Relaxed structures from a DFT study of interstitial H near the interface of Al2O3 on Ge(001)

They can include metastable forms and reference structures, such as a clean host or a free molecule. Learned potentials proposed many of the starting structures, and made any amorphous part.

A periodic cell (Al52Ge96H5O90, charge +1), relaxed in r2SCAN:
243
Lattice="11.3521 0 0 0 11.3521 0 0.9681 0.4424 29.8057" pbc="T T T"
O 8.538 8.711 0.075
Ge 5.015 10.58 0.431
Ge 2.044 1.952 0.516
Ge 4.379 4.215 0.504
Ge 7.468 1.426 0.682
Ge 10.582 4.883 0.737
Ge 1.067 6.541 0.816
Ge 7.454 7.433 0.846
Ge 9.877 9.702 0.876
Ge 3.345 0.325 1.895
Ge 5.967 2.929 1.927
Ge 0.285 3.035 1.915
Ge 3.067 5.741 1.963
Ge 5.828 8.805 1.979
Ge 8.842 5.852 2.116
Ge 0.238 8.474 2.078
Ge 8.765 0.065 2.18
Ge 1.748 10.129 3.222
Ge 4.46 7.262 3.333
Ge 10.272 1.557 3.384
Ge 7.328 4.411 3.376
Ge 4.625 1.599 3.507
Ge 1.747 4.308 3.465
Ge 7.329 10.009 3.541
Ge 10.181 7.238 3.627
Ge 0.354 0.145 4.777
Ge 8.792 2.98 4.782
Ge 5.927 5.864 4.782
Ge 3.077 8.692 4.762
Ge 5.975 0.136 4.91
Ge 3.153 2.955 4.907
Ge 0.308 5.753 4.871
Ge 8.765 8.659 4.975
Ge 1.69 7.254 6.235
Ge 4.511 10.062 6.242
Ge 1.724 1.532 6.287
Ge 7.407 1.574 6.272
Ge 4.55 4.44 6.255
Ge 10.206 4.369 6.252
Ge 7.336 7.213 6.304
Ge 10.244 10.119 6.253
Ge 3.135 0.114 7.69
Ge 8.831 0.172 7.69
Ge 0.271 2.966 7.668
Ge 5.969 3.004 7.664
Ge 3.122 5.849 7.661
Ge 8.799 5.795 7.671
Ge 0.27 8.659 7.664
Ge 5.928 8.669 7.679
Ge 4.553 1.562 9.092
Ge 10.23 1.578 9.12
Ge 1.693 4.413 9.077
Ge 7.4 4.389 9.091
Ge 10.201 7.234 9.101
Ge 4.524 7.257 9.091
Ge 1.697 10.065 9.076
Ge 7.375 10.091 9.086
Ge 5.979 5.841 10.446
Ge 5.997 0.18 10.535
Ge 3.08 2.951 10.492
Ge 8.798 2.981 10.527
Ge 11.643 5.83 10.531
Ge 3.089 8.655 10.494
Ge 8.778 8.665 10.514
Ge 11.669 11.504 10.483
Ge 4.546 4.414 11.792
Ge 10.243 4.366 11.94
Ge 7.339 7.234 11.929
Ge 4.496 10.096 11.866
Ge 10.226 10.13 11.867
Ge 1.673 1.539 11.985
Ge 7.429 1.583 12.005
Ge 1.688 7.29 11.97
Ge 3.167 5.787 13.239
Ge 5.918 3.073 13.279
Ge 8.822 5.816 13.299
Ge 5.869 8.686 13.283
Ge 11.609 8.788 13.35
Ge 11.545 2.878 13.444
Ge 3.123 11.458 13.38
Ge 8.954 11.531 13.393
Ge 1.791 4.325 14.626
Ge 7.36 10.109 14.574
Ge 4.643 1.517 14.694
Ge 7.432 4.374 14.732
Ge 4.478 7.217 14.727
Ge 10.174 7.333 14.684
Ge 1.637 10.172 14.921
Ge 10.112 1.643 15.139
Ge 11.749 5.898 15.808
Ge 6.449 0.518 15.927
Ge 6.259 6.092 15.989
Ge 8.552 8.621 16.038
Ge 3.101 2.8 16.081
Ge 2.788 8.369 16.113
Ge 7.906 2.527 16.303
Ge 0.572 0.457 16.586
O 7.45 7.287 16.695
O 1.481 7.095 16.793
H 11.052 5.218 17
O 1.774 1.909 17.101
O 6.38 3.197 17.337
H 5.942 11.5 17.302
O 9.088 9.545 17.402
O 3.575 9.103 17.458
O 3.573 3.574 17.622
O 5.775 5.877 17.724
O 8.706 2.421 17.995
O 6.46 9.194 18.23
O 11.709 11.043 18.18
Al 5.25 4.239 18.368
Al 1.855 3.213 18.538
Al 1.028 6.774 18.545
Al 6.613 7.374 18.54
Al 4.755 9.152 18.689
O 1.739 5.146 18.811
Al 7.075 2.431 18.926
O 11.399 3.229 18.86
Al 8.334 9.408 19.007
O 5.807 1.282 19.062
O 1.36 8.304 19.214
O 10.775 6.272 19.304
H 11.078 0.507 19.36
Al 9.852 2.419 19.413
O 8.15 7.614 19.401
Al 11.754 9.705 19.407
O 5.076 7.678 19.597
O 6.621 3.936 19.72
O 4.37 4.743 19.819
O 10.088 9.203 19.852
O 4.41 10.407 19.899
Al 11.228 4.661 20.007
O 7.65 10.652 20.099
Al 5.95 11.318 20.085
O 10.638 0.917 20.181
O 2.454 3.024 20.215
O 8.183 1.881 20.306
Al 2.724 4.943 20.342
Al 9.797 7.461 20.322
O 9.785 3.807 20.65
O 1.345 10.661 20.73
Al 5.62 4.376 21.115
O 3.001 6.559 21.128
Al 3.089 10.462 21.102
O 1.065 5.005 21.279
Al 4.57 7.471 21.292
Al 8.05 0.337 21.549
Al 11.639 0.474 21.642
Al 8.461 3.117 21.578
O 5.673 6.062 21.684
O 11.187 7.419 21.718
O 6.237 0.488 21.808
O 8.805 6.944 21.801
Al 2.726 2.402 21.862
Al 1.42 6.647 21.929
O 3.436 0.649 22.005
O 3.518 8.977 21.997
O 4.566 3.263 22.058
O 6.248 8.411 22.148
O 0.963 1.911 22.332
O 7.301 4.178 22.33
Al 7.107 6.876 22.262
O 8.884 1.619 22.535
O 8.308 10.339 22.801
Al 4.939 0.639 22.999
Al 10.056 7.106 23.05
O 11.209 10.916 23.122
Al 6.738 9.6 23.327
O 2.581 3.255 23.494
O 1.719 6.739 23.597
O 5.155 10.375 23.736
Al 4.301 3.44 23.818
Al 3.833 9.066 23.751
O 7.416 6.401 23.949
Al 9.728 10.253 23.988
Al 0.909 2.7 24.058
Al 7.119 4.548 24.089
O 10.393 5.789 24.221
O 9.956 8.46 24.17
O 4.845 1.806 24.305
Al 8.896 1.823 24.28
O 10.3 2.902 24.395
O 4.459 7.616 24.396
O 5.311 4.759 24.509
Al 1.03 10.92 24.54
O 7.397 2.732 24.554
O 2.589 10.032 24.621
Al 12.141 5.925 24.723
O 7.093 8.993 24.978
O 9.034 11.57 25.012
O 1.31 1.231 25.05
O 0.871 4.239 25.181
Al 9.949 4.399 25.382
Al 4.89 6.325 25.439
Al 7.666 7.33 25.441
O 11.209 10.059 25.558
O 8.161 4.7 25.66
Al 10.717 8.248 25.943
Al 5.186 1.431 26.05
O 12.01 6.971 26.139
O 6.581 11.673 26.195
Al 7.313 3.222 26.325
O 3.72 0.562 26.447
O 9.071 7.59 26.444
Al 6.435 9.922 26.399
Al 3.223 10.134 26.374
O 6.334 6.789 26.499
O 2.758 3.093 26.66
O 3.74 5.866 26.701
Al 2.128 1.434 26.777
O 5.67 2.945 26.796
Al 8.396 11.664 26.756
O 8.513 2.131 26.916
Al 0.904 3.829 26.963
O 10.444 4.041 27.038
O 2.735 8.498 26.961
O 4.854 9.579 26.979
O 1.689 10.962 27.225
Al 2.126 6.827 27.275
O 7.946 9.939 27.38
Al 11.267 10.568 27.442
O 11.933 2.158 27.491
Al 3.438 4.35 27.627
O 10.728 8.902 27.647
O 9.988 11.735 27.583
Al 10.138 2.267 27.776
O 1.754 5.082 27.873
Al 9.011 8.63 27.99
Al 6.392 6.781 28.31
Al 3.868 8.595 28.441
O 6.231 5.15 28.897
O 8 7.424 28.916
H 5.525 10.536 28.889
O 2.612 1.349 28.973
O 2.547 7.309 28.974
Al 2.13 11.028 29.004
O 5.246 7.775 29.062
H 10.96 5.061 29.171
O 11.766 10.786 29.306
O 9.602 2.6 29.433
O 3.938 3.766 29.366
O 3.288 9.904 29.459
O 7.313 0.748 29.654

A periodic cell (Al52Ge96H5O90, net moment 1 μB), relaxed in r2SCAN:
243
Lattice="11.3521 0 0 0 11.3521 0 0.9681 0.4424 29.8057" pbc="T T T"
O 8.527 8.752 0.083
Ge 5.023 10.581 0.419
Ge 2.067 1.962 0.523
Ge 4.403 4.235 0.486
Ge 7.483 1.429 0.686
Ge 10.598 4.889 0.731
Ge 1.081 6.548 0.815
Ge 7.466 7.45 0.834
Ge 9.883 9.713 0.879
Ge 3.361 0.328 1.892
Ge 5.982 2.942 1.921
Ge 0.302 3.042 1.913
Ge 3.083 5.747 1.96
Ge 5.833 8.807 1.972
Ge 8.854 5.864 2.103
Ge 0.246 8.479 2.079
Ge 8.779 0.074 2.19
Ge 1.762 10.136 3.221
Ge 4.472 7.268 3.334
Ge 10.29 1.568 3.386
Ge 7.346 4.423 3.37
Ge 4.64 1.603 3.504
Ge 1.761 4.313 3.465
Ge 7.335 10.01 3.538
Ge 10.191 7.239 3.627
Ge 0.368 0.15 4.777
Ge 8.809 2.991 4.779
Ge 5.94 5.868 4.781
Ge 3.089 8.697 4.763
Ge 5.985 0.137 4.913
Ge 3.165 2.955 4.907
Ge 0.319 5.756 4.874
Ge 8.773 8.66 4.974
Ge 1.702 7.259 6.234
Ge 10.255 10.123 6.249
Ge 1.738 1.533 6.293
Ge 7.423 1.579 6.261
Ge 4.564 4.441 6.254
Ge 10.223 4.372 6.264
Ge 7.347 7.214 6.309
Ge 4.518 10.063 6.254
Ge 3.138 0.113 7.708
Ge 8.844 0.182 7.681
Ge 0.292 2.967 7.685
Ge 5.979 2.995 7.656
Ge 8.806 5.794 7.682
Ge 3.132 5.851 7.658
Ge 0.276 8.659 7.661
Ge 5.94 8.667 7.692
Ge 4.568 1.563 9.099
Ge 10.241 1.576 9.128
Ge 1.722 4.416 9.093
Ge 7.404 4.372 9.09
Ge 4.529 7.248 9.1
Ge 10.212 7.239 9.105
Ge 1.685 10.062 9.09
Ge 7.392 10.108 9.081
Ge 5.971 5.802 10.448
Ge 6.007 0.18 10.541
Ge 3.108 2.949 10.516
Ge 8.809 2.978 10.537
Ge 11.653 5.828 10.532
Ge 3.093 8.656 10.496
Ge 8.786 8.68 10.506
Ge 11.654 11.497 10.513
Ge 4.584 4.377 11.863
Ge 10.254 4.368 11.948
Ge 7.339 7.226 11.873
Ge 4.5 10.099 11.867
Ge 10.21 10.124 11.918
Ge 1.679 1.538 11.992
Ge 7.439 1.58 12.019
Ge 1.701 7.28 11.971
Ge 5.839 8.613 13.236
Ge 3.158 5.767 13.258
Ge 8.841 5.871 13.255
Ge 6.019 3.075 13.372
Ge 11.648 8.795 13.364
Ge 3.152 11.487 13.385
Ge 11.524 2.858 13.459
Ge 8.881 11.508 13.45
Ge 1.768 4.314 14.64
Ge 7.278 10.025 14.556
Ge 4.673 1.538 14.738
Ge 4.434 7.219 14.749
Ge 10.192 7.343 14.671
Ge 7.538 4.467 14.773
Ge 1.67 10.193 14.927
Ge 10.081 1.587 15.177
Ge 11.705 5.865 15.823
Ge 6.244 6.11 15.966
Ge 8.543 8.594 16.013
Ge 5.893 11.281 16.044
Ge 3.098 2.812 16.099
Ge 2.72 8.33 16.172
Ge 8.025 2.687 16.432
H 4.723 10.441 16.535
Ge 0.573 0.442 16.593
O 7.458 7.265 16.682
O 1.421 7.052 16.822
H 10.982 5.17 16.99
O 1.768 1.929 17.105
H 6.72 0.48 17.18
O 6.431 3.114 17.338
O 9.085 9.525 17.362
O 3.612 3.55 17.641
O 3.476 8.902 17.602
O 5.789 5.842 17.702
O 8.764 2.441 18.111
O 11.749 10.973 18.1
O 6.442 9.157 18.185
Al 5.252 4.229 18.387
Al 6.611 7.35 18.537
Al 1.85 3.156 18.586
Al 0.98 6.738 18.593
Al 4.757 9.125 18.715
O 1.708 5.088 18.808
Al 7.072 2.397 18.982
O 11.429 3.061 19.021
Al 8.371 9.371 18.982
O 5.807 1.246 19.162
O 1.248 8.285 19.247
O 10.741 6.181 19.339
O 8.151 7.581 19.377
Al 11.71 9.761 19.405
Al 9.891 2.228 19.58
O 5.108 7.653 19.615
O 6.596 3.936 19.704
O 4.376 4.779 19.826
O 10.065 9.16 19.832
O 4.444 10.383 19.916
O 7.714 10.642 20.039
Al 11.2 4.573 20.069
O 2.511 3.012 20.232
Al 6.024 11.271 20.184
Al 2.723 4.932 20.34
Al 9.792 7.429 20.328
O 8.108 1.878 20.365
O 10.264 0.687 20.567
O 9.785 3.724 20.738
O 1.361 10.685 20.712
Al 5.63 4.41 21.131
O 2.981 6.57 21.107
Al 3.1 10.467 21.097
O 1.076 4.976 21.291
Al 4.554 7.484 21.298
Al 8.529 11.646 21.36
Al 8.418 3.092 21.642
Al 11.62 0.432 21.665
O 5.665 6.097 21.722
O 11.17 7.379 21.722
O 8.782 6.961 21.813
Al 2.734 2.382 21.875
Al 1.41 6.631 21.928
O 3.458 0.646 22.016
O 3.522 8.986 22.013
O 6.271 11.514 21.965
O 4.583 3.278 22.062
O 6.245 8.487 22.124
O 0.973 1.889 22.327
O 7.266 4.192 22.342
Al 7.084 6.956 22.29
O 8.816 1.639 22.596
O 8.498 10.316 22.684
Al 4.926 0.597 23.051
Al 10.043 7.092 23.058
Al 6.765 9.844 23.122
O 11.27 10.879 23.166
O 2.587 3.243 23.499
O 1.716 6.718 23.595
Al 4.31 3.448 23.813
Al 3.859 9.063 23.768
O 5.124 10.373 23.862
O 7.413 6.424 23.959
Al 9.759 10.234 23.981
Al 0.908 2.684 24.055
Al 7.119 4.571 24.105
O 10.389 5.772 24.23
O 10.005 8.441 24.186
O 4.843 1.816 24.314
Al 8.873 1.817 24.309
O 10.299 2.882 24.436
O 4.447 7.59 24.385
O 5.314 4.762 24.529
O 7.381 2.75 24.584
O 2.594 10.01 24.645
Al 1.05 10.902 24.568
Al 12.137 5.916 24.726
O 7.144 9.101 24.847
O 9.03 11.547 25.012
O 1.324 1.224 25.059
O 0.884 4.23 25.184
Al 9.942 4.392 25.398
Al 4.91 6.332 25.44
Al 7.658 7.45 25.382
O 11.225 10.053 25.595
O 8.163 4.703 25.683
Al 10.729 8.244 25.95
Al 5.183 1.458 26.059
O 12.025 6.964 26.149
O 6.586 11.717 26.193
Al 7.311 3.232 26.342
Al 6.43 9.959 26.284
O 9.058 7.624 26.422
Al 3.249 10.135 26.372
O 3.73 0.567 26.462
O 6.35 6.87 26.474
O 2.773 3.085 26.662
O 3.777 5.869 26.719
Al 2.132 1.429 26.767
O 5.662 2.969 26.827
Al 8.4 11.662 26.752
O 8.52 2.134 26.922
Al 0.921 3.828 26.963
O 2.761 8.496 26.968
O 4.884 9.586 26.961
O 10.46 4.045 27.053
O 1.702 10.96 27.235
Al 2.151 6.821 27.275
O 7.923 9.945 27.338
Al 11.273 10.56 27.448
O 11.945 2.156 27.496
Al 3.476 4.337 27.615
O 9.991 11.73 27.593
O 10.725 8.892 27.669
Al 10.15 2.265 27.774
O 1.786 5.076 27.873
Al 8.994 8.652 27.958
Al 6.407 6.813 28.283
Al 3.892 8.603 28.437
O 6.249 5.178 28.878
O 8.013 7.444 28.908
H 5.548 10.542 28.869
O 2.622 1.353 28.993
O 2.562 7.314 28.978
Al 2.145 11.032 29.004
O 5.262 7.783 29.074
H 10.981 5.064 29.164
O 11.781 10.788 29.314
O 9.619 2.6 29.438
O 3.966 3.769 29.368
O 3.309 9.91 29.46
O 7.327 0.752 29.663

A periodic cell (Al52Ge96H5O90, net moment 1 μB), relaxed in r2SCAN:
243
Lattice="11.3521 0 0 0 11.3521 0 0.9681 0.4424 29.8057" pbc="T T T"
O 8.535 8.758 0.069
Ge 5.044 10.589 0.412
Ge 2.083 1.973 0.504
Ge 4.414 4.243 0.469
Ge 7.489 1.435 0.678
Ge 10.609 4.893 0.731
Ge 1.089 6.554 0.81
Ge 7.476 7.457 0.832
Ge 9.89 9.72 0.873
Ge 3.369 0.331 1.87
Ge 5.986 2.947 1.909
Ge 0.314 3.039 1.898
Ge 3.095 5.751 1.948
Ge 5.846 8.815 1.969
Ge 8.863 5.866 2.097
Ge 0.254 8.486 2.072
Ge 8.787 0.081 2.183
Ge 1.776 10.141 3.21
Ge 4.485 7.27 3.325
Ge 10.304 1.571 3.377
Ge 7.353 4.423 3.36
Ge 4.647 1.605 3.49
Ge 1.772 4.314 3.453
Ge 7.349 10.017 3.536
Ge 10.201 7.244 3.619
Ge 3.093 8.693 4.747
Ge 0.379 0.148 4.765
Ge 8.812 2.985 4.765
Ge 5.948 5.865 4.771
Ge 5.994 0.144 4.904
Ge 3.175 2.956 4.897
Ge 0.331 5.758 4.864
Ge 8.785 8.663 4.97
Ge 4.575 4.44 6.246
Ge 10.226 4.37 6.245
Ge 1.717 7.259 6.228
Ge 4.529 10.061 6.234
Ge 10.273 10.123 6.245
Ge 1.747 1.531 6.283
Ge 7.435 1.581 6.262
Ge 7.357 7.212 6.299
Ge 3.139 5.84 7.648
Ge 8.851 0.168 7.675
Ge 0.29 2.964 7.666
Ge 5.987 2.998 7.654
Ge 8.817 5.79 7.672
Ge 0.287 8.652 7.651
Ge 5.946 8.664 7.675
Ge 3.153 11.461 7.691
Ge 4.578 1.56 9.089
Ge 10.248 1.568 9.117
Ge 1.719 4.409 9.074
Ge 7.412 4.379 9.093
Ge 4.543 7.242 9.084
Ge 10.226 7.23 9.096
Ge 1.708 10.055 9.076
Ge 7.402 10.088 9.076
Ge 6.016 0.165 10.522
Ge 3.094 2.935 10.485
Ge 8.81 2.965 10.529
Ge 5.988 5.824 10.455
Ge 11.655 5.814 10.523
Ge 3.105 8.637 10.487
Ge 8.789 8.646 10.503
Ge 11.679 11.493 10.491
Ge 4.558 4.388 11.81
Ge 10.259 4.352 11.94
Ge 7.357 7.221 11.932
Ge 4.519 10.082 11.852
Ge 10.226 10.112 11.87
Ge 1.694 1.531 11.989
Ge 7.434 1.562 12.008
Ge 1.709 7.26 11.967
Ge 5.935 3.046 13.305
Ge 3.169 5.753 13.264
Ge 8.808 5.767 13.3
Ge 5.852 8.644 13.275
Ge 11.642 8.778 13.334
Ge 11.541 2.852 13.44
Ge 3.143 11.431 13.359
Ge 8.945 11.506 13.409
Ge 10.234 7.27 14.637
Ge 7.307 10.102 14.579
Ge 4.645 1.482 14.707
Ge 1.786 4.279 14.651
Ge 7.476 4.301 14.782
Ge 4.475 7.196 14.753
Ge 1.69 10.14 14.905
Ge 10.118 1.625 15.145
Ge 11.746 5.839 15.847
Ge 8.522 8.504 15.899
Ge 6.414 0.482 15.993
Ge 6.259 6.031 15.967
Ge 3.082 2.733 16.107
Ge 2.776 8.327 16.165
Ge 7.937 2.436 16.381
Ge 0.563 0.395 16.513
O 7.479 7.231 16.67
O 1.45 7.036 16.851
H 10.987 5.171 17.006
O 1.765 1.809 17.14
H 5.859 11.438 17.348
O 6.372 3.123 17.383
O 9.031 9.522 17.383
H 9.953 9.885 17.423
O 3.58 9.1 17.488
O 3.555 3.504 17.65
O 5.773 5.83 17.705
O 11.451 10.753 17.919
O 8.697 2.29 18.082
O 6.508 9.122 18.216
Al 5.238 4.199 18.389
Al 1.842 3.109 18.581
Al 0.982 6.725 18.6
Al 6.575 7.293 18.552
Al 4.795 9.172 18.691
O 1.669 5.055 18.826
Al 7.044 2.414 18.991
O 11.41 3.018 18.991
Al 8.248 9.323 19.073
O 5.75 1.306 19.248
O 1.255 8.287 19.237
O 10.736 6.174 19.331
O 8.118 7.526 19.394
Al 11.683 9.737 19.405
Al 9.851 2.205 19.546
O 5.055 7.667 19.574
O 6.613 3.967 19.726
O 4.359 4.759 19.819
O 10.02 9.124 19.793
O 4.459 10.392 19.925
Al 11.208 4.549 20.035
O 7.673 10.658 20.068
O 2.491 2.989 20.234
Al 5.996 11.326 20.246
Al 2.706 4.902 20.342
Al 9.778 7.39 20.331
O 8.088 1.883 20.374
O 10.246 0.67 20.546
O 1.348 10.714 20.643
O 9.768 3.722 20.686
Al 5.622 4.417 21.134
O 2.954 6.556 21.084
Al 3.09 10.47 21.081
O 1.054 4.953 21.294
Al 4.517 7.484 21.269
Al 8.519 11.668 21.379
Al 8.411 3.115 21.628
Al 11.605 0.443 21.65
O 5.648 6.118 21.694
O 11.156 7.374 21.707
O 8.769 6.959 21.817
Al 2.722 2.379 21.882
Al 1.389 6.609 21.92
O 3.444 0.638 22.017
O 3.498 8.983 21.993
O 6.269 11.541 22.012
O 4.567 3.293 22.064
O 6.251 8.509 22.101
O 0.96 1.891 22.321
O 7.262 4.213 22.343
Al 7.066 6.968 22.288
O 8.832 1.667 22.591
O 8.499 10.329 22.683
Al 4.901 0.593 23.078
Al 10.034 7.097 23.057
Al 6.76 9.853 23.128
O 11.277 10.874 23.144
O 2.575 3.243 23.496
O 1.704 6.723 23.582
Al 4.296 3.456 23.818
Al 3.839 9.056 23.757
O 5.103 10.361 23.859
O 7.395 6.437 23.955
Al 9.764 10.244 23.983
Al 0.894 2.693 24.057
Al 7.112 4.58 24.106
O 10.383 5.779 24.225
O 10.001 8.449 24.175
O 4.828 1.825 24.32
Al 8.868 1.833 24.308
O 10.297 2.895 24.436
O 4.44 7.582 24.356
O 5.306 4.77 24.523
O 7.373 2.762 24.578
O 2.583 10.013 24.634
Al 1.047 10.912 24.561
Al 12.132 5.925 24.723
O 7.14 9.113 24.841
O 9.026 11.561 25.002
O 1.319 1.231 25.051
O 0.881 4.241 25.178
Al 9.936 4.403 25.397
Al 4.907 6.343 25.433
Al 7.653 7.461 25.38
O 11.209 10.067 25.577
O 8.158 4.716 25.677
Al 10.725 8.254 25.944
Al 5.178 1.467 26.066
O 12.02 6.976 26.14
O 6.583 11.726 26.186
Al 7.307 3.244 26.34
Al 6.429 9.968 26.285
O 9.055 7.636 26.415
Al 3.245 10.141 26.365
O 3.727 0.572 26.454
O 6.344 6.883 26.466
O 2.773 3.095 26.646
O 3.772 5.879 26.705
Al 8.399 11.673 26.748
Al 2.132 1.44 26.768
O 5.66 2.979 26.824
O 8.522 2.146 26.905
O 4.881 9.59 26.945
Al 0.918 3.84 26.957
O 10.458 4.059 27.048
O 2.76 8.501 26.953
O 1.697 10.968 27.221
Al 2.148 6.83 27.27
O 7.925 9.955 27.329
Al 11.271 10.573 27.445
O 11.942 2.168 27.484
Al 3.474 4.349 27.604
O 9.99 11.742 27.583
O 10.727 8.904 27.656
Al 10.149 2.277 27.769
O 1.784 5.086 27.861
Al 8.997 8.665 27.96
Al 6.412 6.822 28.277
Al 3.889 8.608 28.427
O 6.265 5.184 28.86
O 8.014 7.456 28.902
H 5.565 10.533 28.87
O 2.624 1.368 28.967
O 2.56 7.326 28.968
Al 2.146 11.046 28.994
O 5.259 7.787 29.06
H 10.992 5.076 29.162
O 3.975 3.785 29.34
O 11.782 10.8 29.302
O 9.62 2.612 29.427
O 3.311 9.923 29.438
O 7.344 0.756 29.637
